Simulation summary

h-BN on monolayer MoS2, mean line of the regular Mo atoms inside the monolayer MoS2 in a stack by PBEsol on HSE06+D3(BJ) geometries (remark: one small model of the interface) -> standard deviation over atoms of the initial-state Mo 3d shift 0.01 eV